First-principles data

DFT-r2SCAN run on ScPdZn in #63 finished: width of the hyperbolic range of photon energy = 0.00 eV, chroma C* = 11, lightness L* = 75, redness a* = 7, yellowness b* = 8, least plasma energy over polarisations = 4.41 eV
DFT-r2SCAN run on Y3SnSe2 in #15 finished: width of the hyperbolic range of photon energy = 0.00 eV, chroma C* = 2, lightness L* = 65.8, redness a* = -1, yellowness b* = -1, least plasma energy over polarisations = 3.64 eV
DFT-r2SCAN run on MgCu2 in P63/mmc finished: width of the hyperbolic range of photon energy = 0.00 eV, chroma C* = 7, lightness L* = 90, redness a* = 0.00, yellowness b* = 7, least plasma energy over polarisations = 6.46 eV
DFT-r2SCAN run on Zr5Te4 in #87 finished: width of the hyperbolic range of photon energy = 0.00 eV, chroma C* = 7, lightness L* = 70.5, redness a* = 4, yellowness b* = 6, least plasma energy over polarisations = 2.39 eV
r2SCAN+rVV10 run on Pd3Ge4 in #166 finished: width of the hyperbolic range of photon energy = 0.00 eV, chroma C* = 1, lightness L* = 81, redness a* = 1, yellowness b* = -1, least plasma energy over polarisations = 5.34 eV
DFT-r2SCAN run on LiRuIn2 in #225 finished: width of the hyperbolic range of photon energy = 0.00 eV, chroma C* = 4, lightness L* = 78, redness a* = 4, yellowness b* = 2, least plasma energy over polarisations = 6.13 eV
DFT-r2SCAN run on La3Pd2Sn3 in #63 finished: width of the hyperbolic range of photon energy = 0.00 eV, chroma C* = 3, lightness L* = 74, redness a* = 0.00, yellowness b* = 3, least plasma energy over polarisations = 1.67 eV
r2SCAN+rVV10 run on TbAl2Ge2 in #164 finished: width of the hyperbolic range of photon energy = 0.58 eV, chroma C* = 2, lightness L* = 72, redness a* = 0.00, yellowness b* = -2, least plasma energy over polarisations = 1.85 eV